First-principles data

2×1 reconstruction of Si(100) with one NH2 and one H coadsorbed on each dimer and NH2 at the same end of every dimer in a row, reaction MoOCl4 → MoCl4* + O*, 1.18 nm² slab cell, gas phase at 10 Pa | transition-state theory on rev-vdW-DF2//r2SCAN+rVV10 (remark: this method missed its lab check on sticking probabilities; an electron probably moves on adsorption; with estimated vibrations) | Arrhenius parameter E_a for the rate constant from the adsorbed state at 250 °C: 0.94 eV | base-10 logarithm of the unimolecular rate constant from the adsorbed state in s⁻¹ at 250 °C: 4.8
a-HfO2 slab with 6.7 surface OH per nm², reaction [C6H6N]* + HfCp(OMe)3 → OMe* + [C6H6N]Hf(C5H5)(OMe)2 (HfCp(OMe)3 = (cyclopentadienyl)trimethoxohafnium) at a full inhibitor layer of aniline (bound by aniline + OH* → C6H6N* + H2O; 4.2 per nm²), 1.19 nm² slab cell, gas phase at 10 Pa | transition-state theory on optB88-vdW//r2SCAN+rVV10 (remark: not checked against measurements; one patch of a glass that a learned potential made; with estimated vibrations) | Arrhenius parameter E_a for the rate constant from the adsorbed state at 250 °C: 1.58 eV | base-10 logarithm of the unimolecular rate constant from the adsorbed state in s⁻¹ at 250 °C: -7.8 | log10 of the back-reaction rate constant in s⁻¹ at 250 °C: -3.5 | log10 of the reactive sticking coefficient at 250 °C: -19.0
a-Si3N4 surface bearing 4.3 NH2 groups and 4.3 NH groups per nm², reaction C4H7O2* + H2O → nPrCOOH + OH* at a full inhibitor layer of butanoic acid (bound by nPrCOOH + NH2* → C4H7O2* + NH3; 4.3 per nm²), 1.16 nm² slab cell, gas phase at 10 Pa | transition-state theory on ωB97M-V//r2SCAN+rVV10 (remark: r2SCAN+rVV10 missed its lab check on layers' densities and losses; a higher saddle may lie on the way; a lower path may exist; an unconfirmed saddle; its edge-sharing tetrahedra may be unusually reactive; one patch of a glass that a learned potential made; the slab has a lower form; with estimated vibrations) | Arrhenius parameter E_a for the rate constant from the adsorbed state at 250 °C: 1.05 eV | base-10 logarithm of the unimolecular rate constant from the adsorbed state in s⁻¹ at 250 °C: 4.5 | log10 of the back-reaction rate constant in s⁻¹ at 250 °C: 7.0 | log10 of the reactive sticking coefficient at 250 °C: -6.4
amorphous SiO2 with 4.1 OH per nm², reaction O-H* + Ru(EtCp)2 → O-Ru(EtCp)* + EtCpH (Ru(EtCp)2 = bis(ethylcyclopentadienyl)ruthenium) at a full inhibitor layer of (dimethylamino)dimethyl(octyl)silane (bound by SiMe2(nOct)(NMe2) + H* → SiC10H23* + C2H7N; 2.8 per nm²), less one molecule per cell,, 1.45 nm² cell, gas at 10 Pa | transition-state theory on r2SCAN+rVV10 (remark: not checked against measurements; an unconfirmed saddle; one patch of a glass that a learned potential made; the reference layer relaxed to a lower form; the slab has a lower form; with estimated vibrations) | Arrhenius parameter E_a for the rate constant from the adsorbed state at 250 °C: 2.09 eV | log10 of the prefactor of the reaction from the adsorbed state in s⁻¹ at 250 °C: 11.1 | base-10 logarithm of the unimolecular rate constant from the adsorbed state in s⁻¹ at 250 °C: -9.1 | log10 of the back-reaction rate constant in s⁻¹ at 250 °C: 9.3 | log10 of the reactive sticking coefficient at 250 °C: -20.4
bare Co(0001), reaction Ru(EtCp)(dmpd) → C14H19Ru* + H* (by C-H scission; Ru(EtCp)(dmpd) = (2,4-dimethylpentadienyl)(ethylcyclopentadienyl)ruthenium), 0.84 nm² cell, gas at 10 Pa | transition-state theory on r2SCAN+rVV10 (remark: this method missed its lab check on sticking probabilities; a lower, reacted state exists; crowded by its periodic images; the saddle may be that of another motion) | Arrhenius parameter E_a for the rate constant from the adsorbed state at 250 °C: 0.52 eV | log10 of the prefactor of the reaction from the adsorbed state in s⁻¹ at 250 °C: 12.9 | base-10 logarithm of the unimolecular rate constant from the adsorbed state in s⁻¹ at 250 °C: 7.9 | log10 of the back-reaction rate constant in s⁻¹ at 250 °C: -1.9 | log10 of the reactive sticking coefficient at 250 °C: 0.0
bare NiSi(010), in the setting Pnma, whose b is the shortest axis, reaction Ru(EtCp)2 → C14H17Ru* + H* (by C-H scission; Ru(EtCp)2 = bis(ethylcyclopentadienyl)ruthenium) at a full inhibitor layer of butanethiol (bound by BuSH → C4H9S* + H*; 4.4 per nm²), 1.13 nm² cell, gas at 10 Pa | transition-state theory on rev-vdW-DF2//r2SCAN+rVV10 (remark: not checked against measurements; a surface atom is drawn up, over an unknown barrier; from a constrained structure, not a true saddle; the slab has a lower form; with estimated vibrations) | Arrhenius parameter E_a for the rate constant from the adsorbed state at 250 °C: 4.05 eV | base-10 logarithm of the unimolecular rate constant from the adsorbed state in s⁻¹ at 250 °C: -26.0 | log10 of the reactive sticking coefficient at 250 °C: -38.5
bare Ru(0001), reaction Ru(tmm)(CO)3 → Ru(tmm)(CO)2* + CO* (Ru(tmm)(CO)3 = tricarbonyl(trimethylenemethane)ruthenium) at a full inhibitor layer of benzoic acid (bound by PhCOOH → C7H5O2* + ½ H2; 1.9 per nm²), less one molecule per cell,, 1.57 nm² cell, gas at 10 Pa | transition-state theory on optB88-vdW//r2SCAN+rVV10 (remark: not checked against measurements; from a constrained structure, not a true saddle; with estimated vibrations) | Arrhenius parameter E_a for the rate constant from the adsorbed state at 250 °C: 0.12 eV | base-10 logarithm of the unimolecular rate constant from the adsorbed state in s⁻¹ at 250 °C: 11.9 | log10 of the back-reaction rate constant in s⁻¹ at 250 °C: 9.2 | log₁₀ of the forward reaction rate per surface site (s⁻¹) at 250 °C, back reaction ignored: 4.2
pristine TiN(100), reaction Ru(cymene)(chd) → Ru(cymene)* + chd* (Ru(cymene)(chd) = (1,3-cyclohexadiene)(p-cymene)ruthenium) at a full inhibitor layer of bis(dimethylamino)dimethylsilane (bound by SiMe2(NMe2)2 → SiC4H12N* + C2H6N*; 1.1 per nm²), less one molecule per cell,, 1.78 nm² slab cell, gas phase at 10 Pa | transition-state theory on r2SCAN+rVV10 (remark: not checked against measurements; with estimated vibrations) | Arrhenius parameter E_a for the rate constant from the adsorbed state at 250 °C: 1.21 eV | log10 of the prefactor of the reaction from the adsorbed state in s⁻¹ at 250 °C: 12.6 | base-10 logarithm of the unimolecular rate constant from the adsorbed state in s⁻¹ at 250 °C: 0.9 | log10 of the back-reaction rate constant in s⁻¹ at 250 °C: -6.7 | log10 of the reactive sticking coefficient at 250 °C: -6.0
clean Cu(111), reaction [C4H10O3P]* + HfI4 → I* + [C4H10O3P]HfI3* at a full inhibitor layer of butylphosphonic acid (bound by BuPO3H2 → PC4H10O3* + ½ H2; 5.4 per nm²), less one molecule per cell,, 1.48 nm² slab cell, gas phase at 10 Pa | transition-state theory on rev-vdW-DF2//r2SCAN+rVV10 (remark: not checked against measurements; a lower path may exist; from a constrained structure, not a true saddle; the reference layer relaxed to a lower form; the top may be a constrained point on the way into the layer; with estimated vibrations) | Arrhenius parameter E_a for the rate constant from the adsorbed state at 250 °C: 2.42 eV | base-10 logarithm of the unimolecular rate constant from the adsorbed state in s⁻¹ at 250 °C: -10.2 | log10 of the back-reaction rate constant in s⁻¹ at 250 °C: -8.0 | log10 of the reactive sticking coefficient at 250 °C: -25.8
amorphous MoO3 with 4.1 OH per nm² (a model of molybdenum's native oxide), carrying the product of O-H* + Ru(C6H6)(chd) → O-Ru(C6H6)(chd·H)*, reaction Ru(C6H6)(chd·H)* + H2 → Ru(chd·H)(H2)* + C6H6, 1.46 nm² slab cell, gas phase at 10 Pa | transition-state theory on optB88-vdW//r2SCAN+rVV10 (remark: not checked against measurements; a lower path may exist; from a constrained structure, not a true saddle; its electronic state is in doubt; one patch of a glass that a learned potential made; the precursor's own reaction is doubtful; with estimated vibrations) | Arrhenius parameter E_a for the rate constant from the adsorbed state at 250 °C: 1.39 eV | base-10 logarithm of the unimolecular rate constant from the adsorbed state in s⁻¹ at 250 °C: -2.0 | log10 of the reactive sticking coefficient at 250 °C: -15.0
clean C54-TiSi2(001) surface, reaction Ru(EtCp)(dmpd) → C14H19Ru* + H* (by C-H scission; Ru(EtCp)(dmpd) = (2,4-dimethylpentadienyl)(ethylcyclopentadienyl)ruthenium), 1.57 nm² slab cell, gas phase at 10 Pa | transition-state theory on r2SCAN+rVV10 (remark: this method missed its lab check on sticking probabilities; a higher saddle may lie on the way; the adsorbed molecule has a nearly broken bond; the slab has a lower form; with estimated vibrations) | Arrhenius parameter E_a for the rate constant from the adsorbed state at 250 °C: 0.82 eV | log10 of the prefactor of the reaction from the adsorbed state in s⁻¹ at 250 °C: 13.4 | base-10 logarithm of the unimolecular rate constant from the adsorbed state in s⁻¹ at 250 °C: 5.5
Cu2O(100) with a bridging OH density of 5.6 nm⁻², as a model of the native oxide on Cu, reaction O-H* + HfCl4 → O-HfCl3* + HCl at a full inhibitor layer of 3-hexyne (bound by hexyne + H* → C6H11*; 2.8 per nm²), 1.43 nm² slab cell, gas phase at 10 Pa | transition-state theory on r2SCAN+rVV10 (remark: not checked against measurements; a higher saddle may lie on the way; an unconfirmed saddle; the rate leaves out the wait in a deeper state, so may be far too fast; with estimated vibrations) | Arrhenius parameter E_a for the rate constant from the adsorbed state at 250 °C: 0.83 eV | base-10 logarithm of the unimolecular rate constant from the adsorbed state in s⁻¹ at 250 °C: 5.1